Na2Zn3Te4 in P-43m; DFT (PBEsol) (remark: doubtful); static dielectric constant κ: 13.1
rubidium hexachlorotellurate in Fm-3m; r2SCAN meta-GGA; static dielectric constant κ: 8.3
Sn2GeSi3N8 in R3m; DFT (PBEsol); static dielectric constant κ: 15.2
TiSiC2 in P3m1; DFT (PBE) (remark: doubtful); static dielectric constant κ: 23.1